{"formula": "strontium bismuth niobate", "sg": "#36", "case": "tungsten atom occupying a niobium lattice site, at the chemical potential limit most favorable to the defect", "xc": "r2SCAN with HSE06 band edges", "formation energy at the VBM for charge state +1 [eV]": -2.44}
{"formula": "K2Tl3OsO6", "sg": "C2/m", "xc": "r2SCAN meta-GGA", "spin-wave exchange stiffness D [meV Å²]": 508, "exchange stiffness [pJ/m]": 0.98}
{"formula": "C₁₁H₁₄AuCl₄NOS", "sg": "#2", "case": "197Au Mössbauer effect", "xc": "r2SCAN+rVV10", "Au Mössbauer ΔEQ [mm/s]": 0.24, "Vzz at the Au nucleus [×10²¹ V/m²]": 1.98, "ηQ(Au)": 0.94}
{"formula": "interface between Hf and AlN(0001)", "xc": "r2SCAN meta-GGA", "interfacial energy [J/m²]": 0.21}
{"formula": "Pd₈Au₂Se", "sg": "#44", "xc": "r2SCAN meta-GGA", "Vzz at the Au nucleus [×10²¹ V/m²]": 0.78, "ηQ(Au)": 0.33, "Au NQCC (absolute value) [MHz]": 10.4, "maximum gold nuclear quadrupole resonance (NQR) frequency [MHz]": 5.27}
{"formula": "CuIn₅Se₄S₄", "sg": "#111", "case": "holes", "xc": "r2SCAN + spin-orbit coupling", "remark": "The undoped crystal's own electrons and holes change the coefficient by 10 μV/K or more up to 10¹⁹ per cm³ at 600 K and up to 10²⁰ at 900 K, and the second set's often at heavier doping and lower temperature too. Those values, of which some even have their sign reversed, hang on the gap, and on giving electrons and holes the same relaxation time. r2SCAN usually makes a gap too narrow. HSE06 gives these bands a gap of 1.34 eV; The holes are so heavy that they may hop rather than move in bands, which the calculation assumes", "Seebeck coefficient α for a doping density of 1e+19/cm³ at 900 K [uV/K]": -183}
{"formula": "Rh₃PtGa₂", "sg": "#10", "xc": "r2SCAN meta-GGA", "Vzz at the Pt nucleus [×10²¹ V/m²]": -4.44, "ηQ(Pt)": 0.36}
{"formula": "FeOF", "sg": "I41/a", "xc": "r2SCAN meta-GGA", "minimum magnon velocity v_min [km/s]": 18}